First-principles data

We ran r2SCAN+U, quasi-harmonic to first order on MgGaTi(PO4)3 [R3c] and found that its thermal expansion along c at 300 K by r2SCAN+U is 9.0 10⁻⁶/K.